chlorine-on-oxygen substitutional defect in InGaZnO4 (amorphous, 270 K/ps cooling), fourfold O site in the pristine host, with Ga at 1.84 Å, Zn at 2.05 and 2.18 Å, and In at 2.14 Å by HISS (remark: a learned potential made the glass; not checked against measurements; one site in one model) -> reaction energy for filling the oxygen vacancy with ½Cl2 (charge state 0 → +1, Fermi level at the CBM, negative if favorable) -1.33 eV, reaction energy for filling the oxygen vacancy with ½Cl2 (charge state +2 → +1, Fermi level at the CBM, negative if favorable) -3.05 eV